Q: What does PBE0-D3(BJ)//ωB97X-D3(BJ) give for the dissociation of CHFCl into CFCl and H in the gas phase (remark: not checked against measurements)?
A: The bond dissociation energy (BDE) at 0 K is 3.38 eV.

Q: What does ωB97M-V//r²SCAN+rVV10 give for SiMe3(NEt2) adsorbed on bare Cu2O(111) (molecular adsorbate, areal density 0.81 nm⁻²) (remark: not checked against measurements; the surface is metastable, as it has a lower form)?
A: The E_slab+ads − E_slab − E_ads,free is -1.64 eV.

Task: estimate the a collision-limit estimate on CCSD(T)//PBE0-D3(BJ) result for the gas-phase reaction GeMe2Cl2 → GeMe2Cl + Cl (remark: not checked against measurements).
Answer: maximum possible log10 k∞ at 200 °C, k∞ in s⁻¹ -28.4, maximum possible log10 k∞ at 300 °C, k∞ in s⁻¹ -20.4 and maximum possible log10 k∞ at 400 °C, k∞ in s⁻¹ -14.8

Q: What does HSE06 on r²SCAN geometries give for a Ga atom (bonded to 4 O; 2.15 Å from the defect) at an O vacancy (charge +2; the missing O was bonded to 1 Ga and 2 Zn; nearest metals Zn at 1.9 Å, Ga at 2.1 Å, Zn at 2.6 Å, Zn at 2.8 Å and Zn at 3.3 Å) in amorphous InGaZnO4 (remark: such values missed their lab check; a learned potential made the glass)?
A: The ⁷¹Ga quadrupole coupling C_Q (eQV_zz/h) is 36.5 MHz.

Q: What does scalar-relativistic PBE0 give for the Ru + Ag system (two neutral atoms in free space) (b = 0 trajectory on the lowest electronic state found, as a function of relative translational energy) (remark: not checked against measurements)?
A: The classical turning point at 1000 eV is 0.696 Å and the classical turning point at 3000 eV is 0.498 Å.

Task: estimate the optB88-vdW//r²SCAN+rVV10 result for the reaction Hf(NO3)4 → Hf(NO3)3* + NO3* on amorphous TiO2 with 4.1 OH per nm² (1.46 nm² cell) (remark: r2SCAN+rVV10 missed its lab check on barriers; a lower path may exist; one patch of a glass that a learned potential made).
Answer: surface reaction barrier starting from the adsorbed state 0.67 eV and transition-state energy relative to the separated reactants -1.05 eV

Task: estimate the RPBE//rev-vdW-DF2 result for *CHCHC → *CCHC + *H over Rh(111) (remark: not checked against measurements).
Answer: reaction energy for separately adsorbed reactants and products 0.29 eV

Task: estimate the RPBE//rev-vdW-DF2 result for SiClCH2CHCH2* → CH2CHCH2* + SiCl* on Si-terminated PtSi(011) (b < a < c) (remark: the barrier may be far too high, as the path may not begin at the reactant's lowest pose).
Answer: activation energy from the adsorbed reactant 0.58 eV

Task: estimate the PBEsol on rescaled r²SCAN geometries result for an unsupported (111) film with a thickness of 0.74 nm, made of AlNi [Pm-3m] (9 atomic planes, Al termination on each side, ordered F adsorption on the top surface at 7.1 atoms nm⁻²).
Answer: density of states at the Fermi energy per conductor atom 0.547 states/(eV atom)

Task: estimate the RPBE on rescaled r²SCAN geometries result for an added hydrogen atom in amorphous Ta4N5 (in one cell, at the highest saddle of the easiest endless path, with nearby atoms N 1.25, N 1.36, Ta 2.06, Ta 2.40, Ta 2.59 Å away, without zero-point energy) (remark: not checked against measurements; for H in metallic glasses such barriers are mostly above the measured ones; a learned potential made the glass).
Answer: activation energy for permeation per atom relative to H2 gas 1.80 eV and Ea,diff 1.78 eV

Q: What does HSE06-D3(BJ)//r²SCAN+rVV10 give for the reaction O-H* + HfCl4 → O-HfCl3* + HCl (first ligand exchange) on hydroxylated monoclinic ZrO2(-111), with 4.5 bridging OH per nm² (1.33 nm² cell) (remark: not checked against measurements; a more strongly bound state lies off this path)?
A: The ΔE_ads before reaction (negative if bound) is -3.61 eV.

Q: What does r²SCAN with HSE06 band edges give for Ga incorporated on the Si sublattice (GaSi) in sinoite (Si2ON2) (using elemental reference phases for the atomic chemical potentials) (remark: not checked against measurements)?
A: The formation energy with the Fermi level at midgap is 2.28 eV and the lowest-formation-energy charge state at midgap is -1 e.

Task: estimate the r²SCAN + T-matrix and Boltzmann transport result for O incorporated on the As sublattice (OAs) in cubic GaAs (neutral charge state, spin S = 1/2, off-site relaxation of oxygen, concentration 1x10^20 cm^-3) (remark: this method missed its lab check; leaves out scattering by the defect's spin or reorientation).
Answer: phonon thermal conductivity at 300 K with the defect's mass mismatch but unchanged force constants 36.6 W/m·K and phonon thermal conductivity at 300 K with defect-induced force-constant changes but no mass difference 19.6 W/m·K

Task: estimate the HSE06-D3(BJ)//r²SCAN+rVV10 result for the reaction Al* + 3 F* + 3 HBr(g) → Al vacancy + AlBr3(g) + 3 HF(g) at a top Al atom (originally bonded to 3 O and 3 F) on fluorinated α-Al2O3(0001) with 15.3×10¹⁴ F/cm² (simulation cell with a 1.37 nm² cross-section parallel to the surface) (remark: r2SCAN+rVV10 missed its lab check on which materials etch).
Answer: overall reaction energy per atom removed 4.99 eV

Task: estimate the DFT-PBEsol result for delta-TaN (remark: not checked against measurements; the phonons aren't converged; the lattice has imaginary phonons at 295 K in one or more functionals).
Answer: ρ₀λ product (constant mean free path approximation) 4.59 ×10⁻¹⁶ Ω m²

Task: estimate the PBE0-D3(BJ)//ωB97X-D3(BJ) result for the electron-induced dipolar dissociation of gaseous CH3Cl into H⁻ and CH2Cl⁺ (remark: not checked against measurements).
Answer: reaction threshold energy from thermochemistry at 0 K 12.32 eV

Task: estimate the DFT-r2SCAN result for an In atom (bonded to 4 O; to 5 O without the defect; 2.69 Å from the defect) at an O vacancy holding two H (charge +2; as one H on metal and a hydroxyl; the missing O was bonded to 1 In, 1 Ga and 1 Zn; nearest metals Ga at 2.1 Å, Zn at 2.5 Å, In at 2.7 Å, Zn at 3.3 Å and Ga at 3.5 Å) in amorphous In-Ga-Zn oxide (In:Ga:Zn = 1:3:6) (remark: such values missed their lab check, which had only other elements; a learned potential made the glass).
Answer: ¹¹⁵In nuclear quadrupole coupling constant (C_Q) 639 MHz and electric-field-gradient (EFG) asymmetry η 0.42

Task: estimate the PBEsol ΔSCF on r²SCAN+rVV10 geometries result for a C atom (in CF2O; bonded to 2 F and O, and to O of the surface) of reacted COF2 (turned into CHF2O2 (with OH from the slab, on Si)) on hydroxylated α-cristobalite SiO2(101) (single silanols, 4.9 OH/nm²) (0.61 nm⁻² coverage) (remark: not checked against measurements; other products may be lower).
Answer: C 1s XPS chemical shift with respect to C bound to O and 2 F in gas-phase COF2 -0.97 eV

Task: estimate the r²SCAN on r²SCAN+rVV10 geometries result for free-standing wz-ZnO(10-10) (bulk space group P6_3mc, thickness of 6 cation layers) (double-sided adsorption, 5 H2O per side per (2×1) cell of 34 Å²) (remark: not checked against measurements).
Answer: relative energy (bulk P63mc wurtzite plus free H2O at 0 K set to zero) -191.3 meV per cation

Q: What does HSE06 on r²SCAN geometries give for titanium on the silicon sublattice at the Si core of a vacancy-type Frank partial in SiC [P63mc] (4H polytype, b = 1/4[0001], line direction ⟨11-20⟩, fault plane (0001), lowest-energy core found, one defect every 12.3 Å along the line) (remark: not checked against measurements)?
A: The most stable charge state at the dislocation core with the Fermi level at mid-gap is 0.00 e, the most stable charge state in the bulk with the Fermi level at mid-gap is 0.00 e, the charge transition level ε(+2/+1) at the dislocation core, relative to the bulk VBM is 0.65 eV, the charge transition level ε(+1/0) at the dislocation core, relative to the bulk VBM is 0.98 eV and the (0/-1) transition level above the bulk valence band maximum for the defect in bulk material is 3.00 eV.

Q: What does r²SCAN + harmonic transition-state theory give for a Si dangling bond (backed by two Ge and one O) near the interface of HfO2/SiO2 on Si0.75Ge0.25(001) strained to Si (0.4 Å into the Si0.75Ge0.25 from interface 4, the lower (001) face of Si0.75Ge0.25 against SiO2, total charge 0, reaction: among the atoms of Si-Cl + H2O, a step that breaks Si-Cl and forms Si-O, Hf-Cl and Cl-H) (remark: one path at one site in one model; a more direct path may be much lower; the reactants have a lower arrangement; only H's modes are counted, with one too many at the saddle; no tunnelling; not checked against measurements)?
A: The hydrogen/deuterium rate ratio of the forward reaction at 125 °C is 1.2 and the hydrogen/deuterium rate ratio of the forward reaction at 400 °C is 1.1.

Q: What does ωB97M-V/C-PCM//B3LYP-D4 give for the aqueous cleavage of the Si-C bond of Si(OH)3-CH2SiH3 (a cluster model of SiC or SiCO) by F⁻ (2 further explicit waters, etchant at 1 mol/L, associative path) (remark: this method missed its lab check; the change with temperature is unreliable)?
A: The common logarithm of the transition-state theory (TST) rate per bond per second in 1 molar etchant at 80 °C is -5.0.

Q: What does a collision-limit estimate on CCSD(T)//PBE0-D3(BJ) with Lindemann falloff give for the gas-phase reaction CH3CH2NHCH3 → CH3CH2NH + CH3 (remark: not checked against measurements)?
A: The upper-limit log10 k (k in s⁻¹) at 300 °C with 100 Pa of N2 as bath gas is -12.0.

Q: What does r²SCAN+rVV10 give for Si2H6 adsorbed on TiN(111) with O occupying all sites of the next N layer (molecular adsorbate, areal density 1.08 nm⁻²) (remark: an idealized termination; at best metastable, as a reacted form is lower in r2SCAN+rVV10)?
A: The shortest adsorbate-surface Si(ads)···Ti(surf) contact (non-bonded) is 4.20 Å, the largest Si-Si bond length change upon adsorption is 0.012 Å and the largest change in Si–H bond distance upon adsorption is 0.001 Å.